Relaxed structures from a DFT study of Cd on Ga's site next to Mg on Ga's site in GaN (P63mc)

They can include metastable forms and reference structures, such as a clean host or a free molecule. Learned potentials proposed many of the starting structures, and made any amorphous part.

A periodic cell (CdGa76MgN78, charge -1, net moment 1 μB), relaxed in HSE06:
156
Lattice="11.1438 -2.7574 5.1846 -1.592 -8.2721 10.3692 6.3679 -5.5148 -10.3692" pbc="T T T"
N 7.96 -6.54 -8.454
Ga 6.376 -7.358 -7.789
N 6.359 -7.353 -5.827
N 9.534 -7.356 -5.828
N 12.688 -7.356 -5.826
N 4.754 -4.604 -5.794
Ga 6.374 -9.185 -5.193
Ga 4.774 -6.445 -5.177
Ga 7.948 -6.421 -5.189
Ga 11.114 -6.43 -5.194
N 6.382 -9.185 -3.246
N 9.557 -9.19 -3.235
N 12.732 -9.193 -3.232
N 15.907 -9.199 -3.227
N 4.776 -6.439 -3.224
N 7.956 -6.438 -3.225
N 11.127 -6.431 -3.235
N 3.181 -3.683 -3.229
N 6.356 -3.672 -3.22
Ga 4.785 -10.083 -2.595
Ga 7.964 -10.108 -2.597
Ga 11.142 -10.113 -2.594
Ga 14.321 -10.119 -2.593
Ga 6.372 -7.353 -2.586
Ga 9.543 -7.353 -2.593
Ga 12.708 -7.354 -2.594
Ga 15.842 -7.376 -2.558
Ga 4.775 -4.599 -2.589
Ga 7.957 -4.594 -2.608
N 6.58 -12.987 -0.69
N 4.779 -9.907 -0.679
N 3.224 -1.885 -0.651
N 7.968 -10.102 -0.65
N 11.149 -10.109 -0.639
N 14.324 -10.112 -0.639
N 12.73 -7.352 -0.64
N 3.163 -7.314 -0.637
N 6.391 -7.319 -0.635
N 9.557 -7.349 -0.639
N 4.788 -4.606 -0.637
N 7.969 -4.585 -0.647
N 11.147 -4.597 -0.645
Cd 4.808 -11.968 -0.055
Ga 8.029 -11.952 0.001
Ga 11.173 -11.949 0.005
Ga 14.335 -11.949 -0.001
Ga 3.172 -9.154 -0.002
Ga 6.389 -9.158 0
Ga 9.555 -9.189 0.001
Ga 12.736 -9.189 0.001
Ga 4.781 -6.438 -0.002
Ga 7.973 -6.416 -0.002
Ga 11.142 -6.432 0
Ga 14.315 -6.432 0.009
Ga 3.198 -3.697 0.003
Ga 6.374 -3.678 -0.004
Ga 1.628 -0.972 0
N 9.55 -14.706 1.949
N 8.055 -11.899 1.917
N 14.33 -11.941 1.946
N 9.552 -3.686 1.939
N 11.176 -11.945 1.957
N 3.163 -9.163 1.956
N 6.373 -9.186 1.959
N 9.564 -9.17 1.953
N 12.736 -9.185 1.953
N 1.58 -6.427 1.955
N 4.781 -6.441 1.955
N 7.965 -6.43 1.953
N 11.146 -6.429 1.952
N 3.198 -3.704 1.954
N 6.372 -3.678 1.953
N 4.68 -11.897 2.188
Mg 6.431 -12.904 2.568
Ga 9.564 -12.854 2.581
Ga 12.75 -12.869 2.597
Ga 7.975 -10.118 2.582
Ga 11.144 -10.108 2.589
Ga 14.324 -10.107 2.597
Ga 4.758 -10.036 2.626
Ga 6.377 -7.351 2.592
Ga 3.175 -7.333 2.591
Ga 9.557 -7.346 2.593
Ga 12.732 -7.35 2.596
Ga 1.588 -4.587 2.585
Ga 4.784 -4.603 2.592
Ga 7.962 -4.596 2.595
Ga 11.145 -4.591 2.588
Ga 3.175 -1.854 2.578
Ga 6.359 -1.835 2.59
N 14.15 -15.725 4.505
N 9.549 -12.864 4.546
N 1.593 -10.112 4.543
N 7.959 -10.107 4.546
N 11.139 -10.108 4.546
N 6.362 -7.363 4.547
N 9.549 -7.356 4.547
N 3.182 -7.349 4.543
N 12.729 -7.343 4.548
N 1.593 -4.592 4.538
N 4.771 -4.601 4.545
N 7.934 -4.631 4.547
N 11.135 -4.598 4.535
N 6.358 -12.862 4.617
N 12.735 -12.866 4.553
N 4.769 -10.094 4.575
Ga 12.691 -14.715 5.181
Ga 4.778 -11.954 5.185
Ga 7.945 -11.95 5.182
Ga 11.138 -11.948 5.181
Ga 3.174 -9.183 5.193
Ga 6.373 -9.195 5.192
Ga 9.546 -9.194 5.183
Ga 12.72 -9.176 5.186
Ga 7.952 -6.451 5.186
Ga 1.595 -6.426 5.177
Ga 4.776 -6.435 5.182
Ga 11.137 -6.428 5.187
Ga 3.182 -3.673 5.179
Ga 6.361 -3.678 5.179
Ga 9.525 -3.707 5.183
N 12.696 -14.704 7.139
N 7.962 -11.942 7.147
N 11.139 -11.945 7.138
N 3.182 -9.189 7.139
N 6.368 -9.194 7.146
N 9.547 -9.196 7.139
N 11.126 -6.451 7.139
N 1.611 -6.426 7.12
N 4.784 -6.434 7.132
N 7.958 -6.442 7.141
Ga 9.547 -12.866 7.772
Ga 12.73 -12.865 7.773
Ga 1.596 -10.117 7.78
Ga 4.772 -10.111 7.78
Ga 7.961 -10.111 7.784
Ga 11.138 -10.108 7.779
Ga 0.041 -7.373 7.773
Ga 3.194 -7.351 7.777
Ga 6.368 -7.356 7.778
Ga 9.548 -7.362 7.782
N 4.788 -10.114 9.731
N 7.97 -10.105 9.739
N 11.144 -10.109 9.734
N 3.251 -7.36 9.717
N 6.388 -7.354 9.727
N 9.558 -7.358 9.737
Ga 11.144 -11.952 10.362
Ga 7.964 -11.947 10.36
Ga 3.191 -9.193 10.364
Ga 6.371 -9.189 10.367
Ga 9.558 -9.19 10.392
N 11.149 -11.965 12.305
N 6.361 -9.187 12.314
N 9.561 -9.194 12.357
Ga 7.939 -10.125 12.957

A periodic cell (CdGa76MgN78, net moment 2 μB), relaxed in HSE06:
156
Lattice="11.1438 -2.7574 5.1846 -1.592 -8.2721 10.3692 6.3679 -5.5148 -10.3692" pbc="T T T"
N 7.96 -6.436 -8.421
Ga 6.374 -7.355 -7.777
N 6.376 -7.356 -5.822
N 9.551 -7.351 -5.833
N 12.751 -7.364 -5.838
N 4.787 -4.617 -5.823
Ga 6.37 -9.193 -5.187
Ga 9.556 -9.187 -5.183
Ga 11.155 -6.466 -5.205
Ga 4.784 -6.442 -5.184
Ga 7.964 -6.433 -5.187
N 11.168 -6.629 -3.278
N 6.368 -9.192 -3.231
N 9.539 -9.219 -3.231
N 12.755 -9.235 -3.23
N 15.925 -9.199 -3.228
N 4.778 -6.437 -3.23
N 7.967 -6.428 -3.229
N 3.176 -3.68 -3.229
N 6.335 -3.67 -3.235
Ga 4.778 -10.112 -2.597
Ga 7.949 -10.129 -2.593
Ga 11.142 -10.115 -2.593
Ga 14.342 -10.127 -2.589
Ga 6.369 -7.355 -2.595
Ga 9.538 -7.39 -2.591
Ga 12.765 -7.408 -2.586
Ga 15.929 -7.366 -2.588
Ga 4.758 -4.598 -2.594
Ga 7.917 -4.586 -2.591
N 6.366 -12.863 -0.623
N 4.78 -10.111 -0.643
N 7.954 -10.119 -0.638
N 11.143 -10.111 -0.636
N 14.332 -10.111 -0.636
N 3.187 -7.353 -0.644
N 6.368 -7.353 -0.641
N 9.536 -7.373 -0.64
N 12.74 -7.363 -0.634
N 4.766 -4.599 -0.64
N 7.932 -4.595 -0.64
N 3.19 -1.841 -0.625
N 11.063 -4.64 -0.424
Ga 7.957 -11.955 0.004
Ga 4.778 -11.947 0.002
Ga 11.136 -11.948 0.001
Ga 14.325 -11.944 0.001
Ga 3.195 -9.19 -0.012
Ga 6.368 -9.191 -0.006
Ga 9.543 -9.208 -0.004
Ga 12.742 -9.2 0
Ga 11.132 -6.506 0.035
Ga 4.776 -6.434 -0.002
Ga 7.956 -6.434 0
Ga 14.342 -6.435 -0.001
Ga 3.181 -3.674 0.001
Ga 6.346 -3.673 -0.001
Ga 9.482 -3.647 0.036
Ga 1.589 -0.922 -0.013
N 3.218 -9.183 1.936
N 6.374 -9.187 1.946
N 9.551 -9.191 1.948
N 1.62 -6.408 1.937
N 9.556 -14.701 1.961
N 4.776 -11.948 1.956
N 7.963 -11.95 1.963
N 11.141 -11.947 1.961
N 14.329 -11.948 1.953
N 12.74 -9.193 1.953
N 11.136 -6.45 1.978
N 4.78 -6.431 1.952
N 7.959 -6.433 1.953
N 3.19 -3.671 1.953
N 6.363 -3.679 1.951
N 9.534 -3.671 1.98
Ga 6.366 -12.874 2.584
Ga 9.552 -12.867 2.6
Ga 12.741 -12.87 2.578
Ga 4.799 -10.114 2.599
Ga 7.962 -10.106 2.584
Ga 11.145 -10.102 2.578
Ga 14.331 -10.112 2.588
Ga 6.368 -7.351 2.592
Ga 9.541 -7.358 2.601
Ga 12.739 -7.355 2.597
Ga 3.191 -7.349 2.595
Ga 1.601 -4.576 2.599
Ga 4.775 -4.594 2.595
Ga 7.949 -4.599 2.602
Ga 11.147 -4.593 2.6
Ga 3.183 -1.834 2.584
Ga 6.373 -1.842 2.584
N 14.333 -15.626 4.55
N 6.364 -12.871 4.536
N 12.751 -12.875 4.532
N 1.684 -10.164 4.517
N 4.805 -10.11 4.546
N 7.965 -10.093 4.53
N 11.149 -10.093 4.531
N 3.186 -7.353 4.545
N 9.549 -7.352 4.55
N 6.368 -7.345 4.544
N 12.735 -7.348 4.548
N 1.605 -4.576 4.546
N 4.778 -4.593 4.547
N 9.556 -12.864 4.579
N 7.961 -4.599 4.55
N 11.134 -4.603 4.56
Ga 11.173 -11.931 5.125
Ga 12.74 -14.714 5.178
Ga 4.771 -11.948 5.18
Ga 7.934 -11.924 5.162
Ga 3.198 -9.203 5.181
Ga 6.375 -9.18 5.188
Ga 9.552 -9.187 5.179
Ga 12.745 -9.183 5.175
Ga 1.588 -6.42 5.18
Ga 4.771 -6.433 5.184
Ga 7.958 -6.434 5.189
Ga 11.141 -6.434 5.189
Ga 6.372 -3.684 5.188
Ga 9.552 -3.68 5.188
N 12.742 -14.725 7.128
N 7.803 -11.829 7.091
N 11.365 -11.822 7.072
N 3.176 -9.191 7.139
N 6.341 -9.153 7.14
N 9.543 -9.183 7.128
N 1.583 -6.442 7.139
N 4.763 -6.43 7.138
N 7.961 -6.442 7.14
N 11.146 -6.436 7.143
Cd 9.535 -12.879 7.735
Ga 12.821 -12.91 7.804
Ga 1.578 -10.108 7.781
Ga 4.765 -10.102 7.774
Ga 7.929 -10.056 7.784
Ga 11.157 -10.02 7.803
Ga -0.008 -7.367 7.782
Ga 3.174 -7.356 7.773
Ga 6.354 -7.331 7.78
Ga 9.551 -7.347 7.783
N 4.773 -10.108 9.732
N 7.953 -10.098 9.736
N 11.144 -10.008 9.701
N 3.181 -7.352 9.733
N 6.362 -7.343 9.735
N 9.542 -7.334 9.733
Mg 11.215 -11.909 10.369
Ga 3.182 -9.188 10.371
Ga 6.36 -9.18 10.367
Ga 9.561 -9.179 10.369
N 6.368 -9.191 12.319
N 9.548 -9.189 12.326
N 11.133 -11.956 12.405
Ga 7.962 -10.101 12.967

A periodic cell (CdGa76MgN78, charge -1, net moment 1 μB), relaxed in HSE06:
156
Lattice="11.1438 -2.7574 5.1846 -1.592 -8.2721 10.3692 6.3679 -5.5148 -10.3692" pbc="T T T"
N 7.96 -6.436 -8.424
Ga 6.372 -7.353 -7.779
N 6.373 -7.357 -5.824
N 12.748 -7.36 -5.837
N 9.55 -7.35 -5.835
N 4.785 -4.617 -5.826
Ga 6.369 -9.195 -5.191
Ga 9.555 -9.184 -5.181
Ga 11.15 -6.456 -5.189
Ga 4.782 -6.441 -5.187
Ga 7.962 -6.434 -5.186
N 11.144 -6.636 -3.273
N 6.364 -9.195 -3.234
N 9.53 -9.227 -3.23
N 12.754 -9.23 -3.229
N 15.924 -9.194 -3.23
N 4.773 -6.439 -3.232
N 7.955 -6.435 -3.23
N 3.169 -3.68 -3.235
N 6.321 -3.674 -3.235
Ga 4.775 -10.116 -2.599
Ga 7.946 -10.134 -2.596
Ga 11.14 -10.111 -2.597
Ga 14.341 -10.124 -2.591
Ga 6.365 -7.357 -2.596
Ga 9.537 -7.389 -2.596
Ga 12.752 -7.388 -2.594
Ga 15.922 -7.354 -2.592
Ga 4.751 -4.597 -2.597
Ga 7.915 -4.587 -2.597
N 6.365 -12.865 -0.629
N 4.783 -10.113 -0.647
N 7.953 -10.124 -0.64
N 11.143 -10.112 -0.639
N 14.33 -10.111 -0.639
N 3.187 -7.353 -0.645
N 6.364 -7.357 -0.641
N 9.529 -7.381 -0.639
N 12.736 -7.362 -0.636
N 4.761 -4.6 -0.641
N 7.921 -4.599 -0.638
N 3.19 -1.839 -0.63
N 11.047 -4.649 -0.406
Ga 7.956 -11.958 0.004
Ga 4.777 -11.947 0.001
Ga 11.137 -11.949 0.001
Ga 14.326 -11.945 -0.002
Ga 3.196 -9.192 -0.003
Ga 6.369 -9.195 -0.004
Ga 9.541 -9.211 -0.004
Ga 12.741 -9.197 -0.004
Ga 11.123 -6.509 0.033
Ga 4.774 -6.435 -0.001
Ga 7.953 -6.437 -0.001
Ga 14.339 -6.428 -0.013
Ga 3.179 -3.672 0.001
Ga 6.342 -3.675 -0.002
Ga 9.475 -3.655 0.034
Ga 1.587 -0.923 -0.016
N 14.328 -11.949 1.949
N 3.251 -9.182 1.938
N 6.389 -9.189 1.947
N 9.554 -9.195 1.947
N 12.74 -9.194 1.949
N 1.634 -6.385 1.939
N 9.557 -14.696 1.958
N 7.965 -11.953 1.96
N 4.78 -11.949 1.954
N 11.143 -11.947 1.956
N 11.133 -6.455 1.98
N 4.787 -6.426 1.952
N 7.96 -6.433 1.954
N 3.195 -3.66 1.952
N 6.363 -3.675 1.952
N 9.529 -3.671 1.982
Ga 6.367 -12.873 2.586
Ga 9.557 -12.864 2.614
Ga 12.739 -12.868 2.584
Ga 4.805 -10.11 2.597
Ga 7.968 -10.111 2.589
Ga 11.148 -10.105 2.585
Ga 14.328 -10.114 2.589
Ga 3.192 -7.35 2.586
Ga 6.369 -7.353 2.591
Ga 9.541 -7.362 2.603
Ga 12.737 -7.356 2.595
Ga 1.607 -4.575 2.596
Ga 4.774 -4.591 2.594
Ga 7.947 -4.599 2.603
Ga 11.144 -4.596 2.592
Ga 3.186 -1.829 2.586
Ga 6.371 -1.838 2.586
N 14.332 -15.626 4.548
N 6.362 -12.874 4.534
N 12.756 -12.874 4.527
N 1.689 -10.161 4.508
N 4.811 -10.112 4.548
N 7.969 -10.099 4.533
N 11.153 -10.091 4.528
N 3.189 -7.352 4.542
N 6.369 -7.348 4.544
N 12.735 -7.346 4.545
N 1.606 -4.573 4.546
N 4.778 -4.591 4.548
N 9.563 -12.861 4.578
N 9.548 -7.354 4.551
N 7.958 -4.599 4.552
N 11.132 -4.603 4.556
Ga 12.738 -14.706 5.182
Ga 4.772 -11.95 5.181
Ga 7.939 -11.934 5.179
Ga 11.186 -11.925 5.18
Ga 3.197 -9.205 5.173
Ga 6.38 -9.186 5.191
Ga 9.557 -9.194 5.184
Ga 12.744 -9.183 5.184
Ga 1.586 -6.422 5.172
Ga 4.772 -6.433 5.182
Ga 7.959 -6.436 5.19
Ga 11.14 -6.436 5.187
Ga 6.37 -3.678 5.19
Ga 9.551 -3.678 5.186
N 12.74 -14.716 7.128
N 7.783 -11.848 7.097
N 11.357 -11.829 7.085
N 3.177 -9.191 7.136
N 6.345 -9.156 7.142
N 9.549 -9.189 7.13
N 1.581 -6.446 7.135
N 4.765 -6.43 7.136
N 7.963 -6.442 7.141
N 11.146 -6.434 7.141
Cd 9.586 -12.847 7.722
Ga 12.805 -12.864 7.776
Ga 1.576 -10.108 7.772
Ga 4.766 -10.107 7.769
Ga 7.937 -10.079 7.776
Ga 11.184 -10.058 7.778
Ga -0.009 -7.372 7.774
Ga 3.174 -7.357 7.768
Ga 9.555 -7.359 7.779
Ga 6.356 -7.336 7.777
N 4.771 -10.108 9.73
N 7.951 -10.103 9.735
N 11.148 -10.007 9.693
N 3.182 -7.352 9.728
N 6.362 -7.344 9.733
N 9.541 -7.336 9.73
Mg 11.208 -11.915 10.345
Ga 3.182 -9.187 10.37
Ga 6.362 -9.183 10.364
Ga 9.565 -9.186 10.357
N 6.366 -9.19 12.316
N 9.546 -9.192 12.321
N 11.13 -11.958 12.393
Ga 7.959 -10.101 12.966

A periodic cell (CdGa76MgN78, charge -2), relaxed in HSE06:
156
Lattice="11.1438 -2.7574 5.1846 -1.592 -8.2721 10.3692 6.3679 -5.5148 -10.3692" pbc="T T T"
N 7.963 -6.53 -8.448
Ga 6.376 -7.345 -7.793
N 6.36 -7.351 -5.827
N 9.538 -7.361 -5.825
N 12.689 -7.356 -5.827
N 4.745 -4.611 -5.779
Ga 6.374 -9.182 -5.198
Ga 4.773 -6.44 -5.176
Ga 7.953 -6.425 -5.177
Ga 11.118 -6.432 -5.192
N 6.384 -9.186 -3.255
N 9.557 -9.193 -3.234
N 12.731 -9.194 -3.233
N 15.908 -9.193 -3.231
N 4.776 -6.444 -3.219
N 7.957 -6.448 -3.212
N 11.128 -6.434 -3.232
N 3.178 -3.68 -3.223
N 6.356 -3.673 -3.228
Ga 4.783 -10.087 -2.6
Ga 7.96 -10.111 -2.596
Ga 11.144 -10.113 -2.594
Ga 14.33 -10.108 -2.597
Ga 6.37 -7.361 -2.581
Ga 9.545 -7.356 -2.588
Ga 12.721 -7.352 -2.596
Ga 15.903 -7.342 -2.563
Ga 4.778 -4.598 -2.596
Ga 7.955 -4.594 -2.618
N 6.57 -12.981 -0.709
N 4.78 -9.898 -0.714
N 7.968 -4.586 -0.652
N 7.967 -10.103 -0.65
N 11.149 -10.109 -0.638
N 14.323 -10.112 -0.642
N 9.558 -7.352 -0.634
N 12.728 -7.353 -0.638
N 3.161 -7.314 -0.636
N 6.391 -7.321 -0.631
N 4.786 -4.606 -0.639
N 11.15 -4.599 -0.646
N 3.218 -1.881 -0.647
Cd 4.791 -11.958 0.038
Ga 8.006 -11.958 0.006
Ga 11.168 -11.949 0.006
Ga 14.333 -11.948 -0.007
Ga 3.187 -9.165 -0.003
Ga 6.373 -9.17 0
Ga 9.55 -9.193 0.003
Ga 12.737 -9.189 0
Ga 4.78 -6.44 -0.004
Ga 7.971 -6.417 -0.002
Ga 11.144 -6.433 0.002
Ga 14.321 -6.436 0.01
Ga 3.197 -3.693 0.002
Ga 6.374 -3.678 -0.008
Ga 1.622 -0.95 0.005
N 9.552 -14.707 1.949
N 8.048 -11.906 1.923
N 14.325 -11.941 1.934
N 6.373 -3.677 1.95
N 9.553 -3.69 1.927
N 11.174 -11.946 1.958
N 3.17 -9.164 1.955
N 6.369 -9.189 1.96
N 9.563 -9.173 1.956
N 12.736 -9.186 1.954
N 1.583 -6.425 1.955
N 4.781 -6.439 1.954
N 7.963 -6.431 1.954
N 11.146 -6.431 1.953
N 3.2 -3.701 1.953
N 4.702 -11.91 2.183
Mg 6.384 -12.877 2.606
Ga 9.556 -12.855 2.582
Ga 12.751 -12.871 2.594
Ga 4.76 -10.106 2.623
Ga 7.965 -10.124 2.581
Ga 11.143 -10.11 2.589
Ga 14.325 -10.113 2.599
Ga 6.373 -7.362 2.59
Ga 3.179 -7.344 2.588
Ga 9.554 -7.347 2.592
Ga 12.733 -7.35 2.597
Ga 1.59 -4.585 2.582
Ga 4.785 -4.603 2.59
Ga 7.965 -4.594 2.594
Ga 11.144 -4.588 2.587
Ga 3.171 -1.846 2.579
Ga 6.363 -1.833 2.59
N 14.143 -15.729 4.468
N 9.556 -12.865 4.548
N 12.739 -12.868 4.548
N 1.595 -10.113 4.541
N 7.96 -10.109 4.549
N 11.14 -10.109 4.546
N 6.364 -7.362 4.547
N 9.551 -7.356 4.547
N 3.181 -7.347 4.542
N 12.728 -7.343 4.55
N 1.594 -4.591 4.534
N 4.773 -4.602 4.545
N 7.936 -4.631 4.545
N 11.136 -4.596 4.533
N 4.77 -10.083 4.591
N 6.382 -12.876 4.658
Ga 12.708 -14.722 5.179
Ga 4.782 -11.957 5.152
Ga 7.952 -11.954 5.193
Ga 11.146 -11.953 5.18
Ga 3.179 -9.185 5.193
Ga 6.368 -9.197 5.192
Ga 9.546 -9.195 5.18
Ga 12.722 -9.177 5.186
Ga 1.595 -6.426 5.174
Ga 4.776 -6.438 5.18
Ga 7.952 -6.448 5.184
Ga 11.137 -6.421 5.186
Ga 3.184 -3.675 5.179
Ga 6.365 -3.677 5.177
Ga 9.529 -3.687 5.179
N 12.7 -14.709 7.138
N 11.144 -11.947 7.138
N 3.177 -9.186 7.143
N 6.371 -9.192 7.149
N 9.549 -9.194 7.137
N 1.609 -6.425 7.114
N 4.781 -6.434 7.132
N 7.958 -6.439 7.139
N 11.129 -6.446 7.137
N 7.971 -11.941 7.158
Ga 9.554 -12.869 7.772
Ga 12.743 -12.872 7.766
Ga 1.59 -10.113 7.783
Ga 4.77 -10.115 7.77
Ga 7.963 -10.11 7.783
Ga 11.142 -10.11 7.774
Ga 0.029 -7.367 7.776
Ga 6.368 -7.354 7.775
Ga 9.55 -7.358 7.776
Ga 3.187 -7.35 7.78
N 4.784 -10.114 9.725
N 7.969 -10.104 9.735
N 11.145 -10.11 9.727
N 3.245 -7.357 9.72
N 6.384 -7.352 9.722
N 9.557 -7.356 9.729
Ga 11.148 -11.953 10.359
Ga 7.964 -11.949 10.354
Ga 3.188 -9.192 10.363
Ga 6.367 -9.189 10.36
Ga 9.558 -9.19 10.385
N 11.146 -11.963 12.299
N 6.357 -9.184 12.301
N 9.558 -9.193 12.335
Ga 7.941 -10.123 12.951
